Computed values

When a (1 0 0)-oriented Rb2MgClBr3 surface (Immm) (film 5.0 angstroms in thickness) is calculated with HSE12+SOC, the ionization potential (IP) is 6.79 eV.
We ran PET-MAD-S 1.6 (machine-learned potential) on La2AlSi (P2_1/m) and found that its volume is 27.5 Å^3/atom.
When an Au-on-Pd substitution in LaPdGa2Al4 (P4/mmm) (substitution level 1/4) is calculated with r²SCAN, the substitutional energy is 0.91 eV.
We ran r²SCAN+rVV10 on VPtS4 (C2/m) and found that its DOS within ~0.4 eV of E_F is 0.308 states/eV per atom, its spin polarization P close to the Fermi level is 58.72 % and its maximum spin magnetic moment on a single atom is 1.162 μB.
We ran PET-OMat-S (machine-learned potential) on the (110) surface of Sc2Ag3 (I4/mmm) (9.8 Å film) and found that its surface formation energy is 0.99 J m-2.
When a sheet of Zr3TiSe8 (R-3m) (1 layer) is calculated with rev-vdW-DF2, the cleavage energy is 0.31 J m-2.
We ran TPSS on a sheet of In4Al3GaS6Se2 and found that its reciprocal of the direction-averaged inverse hole effective mass is 3.471 m_0.
We ran PET-MAD-S 1.6+D3(BJ) (machine-learned potential) on AlBiV2O8 (P-1) and found that its G_H is 45.11 GPa, its aggregate Young's modulus Y (VRH) is 116.4 GPa, its highest phonon frequency at q = 0 for the cell used in the calculation is 923.4 cm^-1, its isotropic Poisson ratio (VRH) is 0.290, its polycrystalline longitudinal elastic wave velocity v_l is 5.139 km/s and its speed of sound (shear waves, polycrystal) is 2.796 km/s.
We ran r²SCAN+rVV10 on a (1 1 0)-oriented MgSO4 surface (I4_1/amd) (film 7.0 angstroms in thickness) and found that its conduction band minimum below the vacuum level is 2.38 eV.
When the (001) surface of PtCu3Zn (C2/m) (16.5 Å film) is calculated with GGA-PBEsol, the surface formation energy is 1.53 J m-2.
We ran GGA-PBEsol on Ti5In4Al (P4/mmm) and found that its elastic modulus C33 is 163.7 GPa, its elastic modulus C44 is 91.72 GPa, its isotropic Poisson ratio (VRH) is 0.259, its polycrystalline longitudinal elastic wave velocity v_l is 5.409 km/s, its speed of sound (shear waves, polycrystal) is 3.086 km/s and its elastic-constant Debye temperature T_D is 390.4 K.
We ran r²SCAN on Mn substituting for In in InGaZnO4 (R3m) (1 in 7) and found that its total magnetic moment per cell is 4 μB and its maximum spin magnetic moment on a single atom is 3.566 μB.
When an Ag-on-Pd substitution (site 2 of 3) in La2ScPd4Sb3 (P-4m2) (25% Ag-doped) is calculated with WC, the DOS within ~0.4 eV of E_F is 0.487 states/eV per atom.
When a (0 1 0)-oriented Y2RhSi2 surface (C2/m) (film 6.3 angstroms in thickness) is calculated with HSE (remark: doubtful: it includes the strain energy of another functional's geometry), the surface formation energy is 1.80 J m-2.
We ran AM05 on the (101) surface of TiNi2Si3 (I4/mmm) (7.3 Å film) (remark: doubtful: it includes the strain energy of another functional's geometry) and found that its surface formation energy is 2.14 J m-2.
When YPdZn4 (F-43m) is calculated with HSE12s, the DOS within ~0.4 eV of E_F is 0.453 states/eV per atom.
We ran N12 on a neutral vacancy on the S sublattice in Ba3In2O4S2 (I4/mmm) (calculated in a cell of 33 atoms) and found that its total magnetic moment per cell is 0.083 μB and its maximum spin magnetic moment on a single atom is 0.016 μB.
We ran r²SCAN on a Hf-on-Zr substitution (8-fold site) in Zr4MnRh3 (P4/mmm) (substitution level 1/16) and found that its a-axis lattice constant is 3.273 angstrom, its lattice parameter c is 12.85 angstrom, its mean dopant-site bond length (CN = 8) is 2.796 angstrom and its volume change per atom is -0.160 %.
When Ga substituting for Mg in MgIn2SnAs4 (I-42m) (1 in 4) is calculated with LDA (remark: doubtful: it includes the strain energy of another functional's geometry), the substitutional energy is 0.94 eV.
When S substituting for O (site 1 of 2) in ZnTa2O6 (P42/mnm) (8.33% S) is calculated with HSE, the calculated widest band gap in the vicinity of the Fermi level is 3.537 eV and the calculated gap between the highest occupied and lowest unoccupied levels is 3.537 eV. In experiments on undoped ZnTa2O6 (Pbcn), the band gap is 4.36 eV.
When a (1 1 0)-oriented TiNb2Ru3 surface (P4/mmm) (film 4.3 angstroms in thickness) is calculated with r²SCAN, the vacuum work function is 4.39 eV.
We ran HSE on a neutral vacancy on the S sublattice (next to 4 Cd) in Cd5ZnS2Te4 (P1) (calculated in a cell of 24 atoms) and found that its calculated widest band gap in the vicinity of the Fermi level is 1.581 eV and its calculated gap between the highest occupied and lowest unoccupied levels is 1.581 eV.
When an Al-on-Ge substitution in Sr2Cu3Ga4Ge (P-4m2) (substitution level 1/4) is calculated with MACE-MPA-0 (machine-learned potential), the substitutional energy is -0.13 eV.
We ran GGA-PBEsol on a (1 0 0)-oriented Ca4Sb2N surface (I4/mmm) (film 11.8 angstroms in thickness) and found that its surface formation energy is 0.79 J m-2.
We ran PET-OMat-S (machine-learned potential) on a (1 0 0)-oriented BaZnTiSe4 surface (P4/nbm) (film 8.1 angstroms in thickness) and found that its surface formation energy is 0.14 J m-2.
We ran GGA-PBEsol on Ga2Al2BAs5 (R3m) and found that its wavenumber of the lowest-lying optical phonon at the Brillouin zone centre (negative if imaginary) is 43.78 cm^-1.
When RhPt2Sn4 (R-3m) is calculated with GGA-PBEsol (remark: without LO-TO splitting), the top zone-centre optical mode is 201 cm^-1.
We ran HSE on ordered MgSe0.5Te0.5 (P4/mmm) and found that its volume is 23.4 Å^3/atom.
We ran r²SCAN+D3(BJ)+SOC on Ge substituting for C (site 7 of 7) in TaSi6C7 (R3m) (3.57% Ge) and found that its DOS within ~0.4 eV of E_F is 0.147 states/eV per atom.
We ran r²SCAN on a (1 1 0)-oriented W8Mo surface (I4/mmm) (film 6.7 angstroms in thickness) and found that its surface formation energy is 3.62 J m-2.
We ran GGA-PBEsol on Mg substituting for Ti (site 1 of 6) in Ti5O9 (P-1) (1 in 10) and found that its DOS within ~0.4 eV of E_F is 0.486 states/eV per atom, its spin polarization P close to the Fermi level is 11.33 %, its total magnetic moment per cell is 0.832 μB and its maximum spin magnetic moment on a single atom is 0.102 μB.
When a Se-on-Te substitution in ordered ZnS0.75Te0.25 (Amm2) (substitution level 1/4) is calculated with r²SCAN, the a-axis lattice constant is 3.925 angstrom, the unit-cell parameter b is 7.855 angstrom, the lattice parameter c is 11.08 angstrom, the mean dopant-site bond length (CN = 4) is 2.416 angstrom and the volume change per atom is -1.650 %.